{"formula": "NiCu2Al(100) slab", "sg": "I-4m2", "case": "thickness t = 7.2 Å", "xc": "r²SCAN", "γ_surf [J/m^2]": 1.9}
{"formula": "Lu2Pt(001) slab", "sg": "Pnma", "case": "thickness t = 12.7 Å", "xc": "HSE06", "remark": "doubtful: it includes the strain energy of another functional's geometry", "γ_surf [J/m^2]": 1.1}
{"formula": "Co3PdNi6", "sg": "P21/m", "case": "(010) surface, 3.5 Å film", "xc": "MACE-MPA-0 (machine-learned potential)", "γ_surf [J/m^2]": 2.1}
{"formula": "half-Heusler LuPtSb(110) slab", "sg": "F-43m", "case": "thickness t = 9.1 Å", "xc": "HSE06", "remark": "doubtful: it includes the strain energy of another functional's geometry", "γ_surf [J/m^2]": 1.3}
{"formula": "BaNiRuGe2(100) slab", "sg": "I-4m2", "case": "thickness t = 8.1 Å", "xc": "r2SCAN+rVV10", "γ_surf [J/m^2]": 1.3}
{"formula": "Ba5P4(001) slab", "sg": "Cmce", "case": "thickness t = 12.5 Å", "xc": "PBEsol", "γ_surf [J/m^2]": 0.4}
{"formula": "BaSr2CrF8(110) slab", "sg": "P-1", "case": "thickness t = 3.5 Å", "xc": "PBEsol", "γ_surf [J/m^2]": 0.3}
{"formula": "gallium orthotantalate(110) slab", "sg": "C2/m", "case": "thickness t = 7.2 Å", "xc": "SCAN", "remark": "doubtful: it includes the strain energy of another functional's geometry", "γ_surf [J/m^2]": 0.9}
{"formula": "CuAl11(100) slab", "sg": "C2/m", "case": "thickness t = 21.7 Å", "xc": "AM05", "remark": "doubtful: it includes the strain energy of another functional's geometry", "γ_surf [J/m^2]": 1.0}
{"formula": "rubidium trichlorostannate(100) slab", "sg": "P2_1/m", "case": "thickness t = 16.5 Å", "xc": "PBEsol", "γ_surf [J/m^2]": 0.1}
{"formula": "HfTi2MoN4(11-20) slab", "sg": "P-3m1", "case": "thickness t = 4.4 Å", "xc": "HISS", "remark": "doubtful: it includes the strain energy of another functional's geometry", "γ_surf [J/m^2]": 2.8}
{"formula": "sodium zinc arsenate(100) slab", "sg": "I-4", "case": "thickness t = 7.7 Å", "xc": "r²SCAN", "γ_surf [J/m^2]": 0.7}
{"formula": "Hf2TlC(10-10) slab", "sg": "P6_3/mmc", "case": "thickness t = 8.6 Å", "xc": "r²SCAN", "γ_surf [J/m^2]": 2.4}
{"formula": "Rh8Ni", "sg": "I4/mmm", "case": "(001) surface, 5.6 Å film", "xc": "r²SCAN", "γ_surf [J/m^2]": 2.5}
{"formula": "U2Rh2In", "sg": "P4/mbm", "case": "(100) surface, 11.3 Å film", "xc": "MACE-MPA-0 (machine-learned potential)", "γ_surf [J/m^2]": 1.5}
{"formula": "PtAgBi2(10-10) slab", "sg": "P-3m1", "case": "thickness t = 7.7 Å", "xc": "BLYP", "remark": "doubtful: it includes the strain energy of another functional's geometry", "γ_surf [J/m^2]": 0.2}
{"formula": "KLi2SbSe4", "sg": "I-42m", "case": "(100) surface, 10.5 Å film", "xc": "HSE06", "γ_surf [J/m^2]": 0.2}
{"formula": "Fe2TlSe2(100) slab", "sg": "I4/mmm", "case": "thickness t = 3.6 Å", "xc": "PET-OMat-S (machine-learned potential)", "γ_surf [J/m^2]": 0.5}
{"formula": "Mg2Y3Au3Zn(010) slab", "sg": "Amm2", "case": "thickness t = 6.5 Å", "xc": "r2SCAN+SOC", "remark": "doubtful: it includes the strain energy of another functional's geometry", "γ_surf [J/m^2]": 1.3}
{"formula": "Mg2STe", "sg": "R3m", "case": "(11-20) surface, 8.5 Å film", "xc": "r²SCAN", "γ_surf [J/m^2]": 0.4}
{"formula": "TmAl3(111) slab", "sg": "Pm-3m", "case": "thickness t = 4.8 Å", "xc": "r²SCAN", "remark": "doubtful", "γ_surf [J/m^2]": 1.3}
{"formula": "ZrMn2B2(100) slab", "sg": "I4/mmm", "case": "thickness t = 6.7 Å", "xc": "PBEsol", "γ_surf [J/m^2]": 3.2}
{"formula": "NbW2Mo(110) slab", "sg": "F-43m", "case": "thickness t = 6.7 Å", "xc": "WC", "remark": "doubtful: it includes the strain energy of another functional's geometry", "γ_surf [J/m^2]": 3.4}
{"formula": "Sc3Pt2Sn3(10-10) slab", "sg": "P-62m", "case": "thickness t = 12.8 Å", "xc": "WC", "remark": "doubtful: it includes the strain energy of another functional's geometry", "γ_surf [J/m^2]": 1.5}